Simulation summary

r2SCAN meta-GGA predicts that Ru$_3$Pd$_3$Al$_5$Ge (Cmm2, no. 35) has a formation enthalpy of -0.79 eV per atom.
r2SCAN meta-GGA predicts that TiMnIr (Imma) has a DOS within ~0.2 eV of E$_F$ of 0.997 states/eV per atom and a largest atomic spin magnetic moment of 2.845 μB.
DFT (PBEsol) gives TiNbRh$_2$Cu (Ama2, no. 40) a formation enthalpy of -0.29 eV per atom.
r2SCAN meta-GGA gives Pt$_2$CoPdNi$_4$Si$_4$ (Amm2, no. 38) a cell parameter a of 3.488 Å, a b-axis length of 6.991 Å, a cell parameter along the c axis of 12.02 Å, a ρ$_{calc}$ of 10.23 g cm⁻³, a mean NN distance of 2.291 Å and a shortest Pt–X distance (X in the first shell) of 2.337 Å.
HSE06+D3 predicts that beta-GaS (P6$_3$/mmc, no. 194) has a cell parameter a of 3.583 Å, a cell parameter along the c axis of 15.78 Å, a ρ$_{calc}$ of 3.854 g cm⁻³, a mean NN distance of 2.327 Å, a shortest S–X distance (X in the first shell) of 2.327 Å and a longest S–X distance (X = first-shell neighbor) of 2.327 Å. As measured, it has a = 3.585, c = 15.5 Å (hP8) and a density of 3.86 g/cm³ (298 K).
HSE06 hybrid DFT gives Co$_4$P$_6$N$_{12}$S (I$\bar{4}$3m, no. 217) (remark: not the ground state; doubtful: two programs disagree under PBEsol) a calculated band gap of 4.03 eV.
rMS-RPBEl predicts that zinc-blende SiSn (+1.5% biaxial strain in the (111) plane) has a CBM effective mass of 0.14 m_e.
r2SCAN meta-GGA gives IrCo4NiGa2 (R-3m) a volume per atom of 12.0 Å3/atom.